Computed values

formula & space group & system & theory & remark & result \\
\hline
slab model of the antipolar orthorhombic Pbca Hf$_{0.5}$Zr$_{0.5}$O$_2$ (210) surface (free-standing, 7 cation layers) & - & Miller indices referred to a 10.0 × 5.2 × 5.1 Å cell, alternating Hf and Zr planes, clean surface & PBEsol on r2SCAN+rVV10 geometries & not checked against measurements & surface energy σ (mean of both faces) 1.7 J m⁻²; relative energy with the bulk monoclinic (P21/c) phase set to zero 587.7 meV per cation; bulk energy difference ΔE, parent phase minus monoclinic (P21/c) phase 41.1 meV per cation; absolute difference in E$_{vac}$ between the top and bottom surfaces 0.24 eV \\
a free-standing (-111) film of 5 cation layers cut from monoclinic (P21/c) ZrO2 & - & with 1 H2O taken up on each face per 44 Å² cell & PBEsol on r2SCAN+rVV10 geometries & the same calculation in r2SCAN+rVV10 missed its lab check & surface energy σ (mean of both faces, relative to the crystal and free H2O at 0 K) 0.6 J m⁻²; reaction energy per H$_2$O taken up by the bare film (negative if exothermic) -1.312 eV \\
free-standing ($\bar{1}$01) slab of monoclinic (P21/c) HfO$_2$ with 8 cation layers & - & adsorbate density 1 NH$_3$/35 Å² on each face & PBEsol on r2SCAN+rVV10 geometries & not checked against measurements & surface energy σ (mean of both faces, relative to the crystal and free NH3 at 0 K) 0.9 J m⁻²; energy above the monoclinic bulk (space group P21/c), with NH$_3$ referenced to the free molecule at 0 K 254.1 meV per cation; reaction energy per NH$_3$ taken up by the bare film (negative if exothermic) -1.205 eV \\
substrate-free alpha-Al$_2$O$_3$ film (R$\bar{3}$c corundum) with (10$\bar{1}$0) orientation and 12 layers of cations & - & indexed with a = 4.8 Å, b = 4.8 Å, c = 13.0 Å, coverage of 3 NH$_3$ per 62 Å² on each surface & LDA on r2SCAN+rVV10 geometries & not checked against measurements & surface energy σ (mean of both faces, relative to the crystal and free NH3 at 0 K) 1.0 J m⁻²; relative energy (bulk R$\bar{3}$c corundum plus free NH$_3$ at 0 K taken as zero) 160.8 meV per cation; reaction energy per NH$_3$ taken up by the bare film (negative if exothermic) -2.040 eV \\
freestanding (001)-oriented rutile TiO$_2$ (P42/mnm) film 5 cation layers thick & - & pristine surface & r2SCAN+rVV10 & not checked against measurements & surface energy σ (mean of both faces) 2.1 J m⁻²; absolute difference in E$_{vac}$ between the top and bottom surfaces 0.00 eV \\
ZrSi2 & Cmcm & (111) surface, outer planes as cut: Zr/Si/Si2/Si at depths of 0.0/0.1/0.9/1.7 Å, axes: 3.7 × 14.8 × 3.7 Å & rev-vdW-DF2 & not checked against measurements & surface energy σ 1.9 J m⁻² \\
VSi$_2$ (10$\bar{1}$0) surface & P6$_2$22 & outer planes as cut: Si/V2/Si/Si2 at depths of 0.0/0.7/1.4/2.0 Å & RPBE//rev-vdW-DF2 & not checked against measurements & surface energy σ (at mid-range chemical potentials) 2.4 J m⁻² \\
unsupported MgO(110) film (NaCl structure, Fm-3m, 10 cation layers) & - & ε$_{xx}$ = ε$_{yy}$ = +2%, clean slab & one-shot HSE06 on r2SCAN+rVV10 orbitals and geometries & not checked against measurements & surface energy σ (mean of both faces, relative to the equally strained crystal) 2.4 J m⁻²; energy relative to the bulk rock salt (Fm-3m) phase without strain 391 meV per cation; energy of the equally strained crystal that it was cut from relative to the bulk rock salt (Fm-3m) phase without strain 12.6 meV per cation \\
substrate-free (010) film of beta-Ga$_2$O$_3$ (C2/m) made up of 10 cationic layers & - & 2 O removed from each face of the 69 Å² slab cell with 2 F added for each one, indexed using cell edges of 12.2, 3.0 and 5.8 Å & LDA on r2SCAN+rVV10 geometries & not checked against measurements & surface energy σ (mean of both faces, relative to the crystal and free HF and H2O at 0 K) 0.7 J m⁻²; energy relative to the bulk β (C2/m) phase and free HF and H2O at 0 K 158.8 meV per cation; E$_{sub}$ per substitution of 2 F for one O on the pristine slab, using HF and producing H$_2$O (negative when energetically favoured) -1.903 eV; absolute difference in E$_{vac}$ between the top and bottom surfaces 0.47 eV \\
CoSi$_2$ (221) surface & - & fluorite-type, no reconstruction, stepped surface with (111) terraces ending in a full Si-Co-Si layer, edge termination ranked third in stability by PBEsol at the midpoint of the chemical potential range, minimum coordination number 4 (on Co), Si-deficient by 1 atom per period with respect to the crystal and its terraces & LDA on rescaled PBEsol geometries & not checked against measurements & surface energy σ (chemical potentials midway between the pure elements' limits) 2.4 J m⁻² \\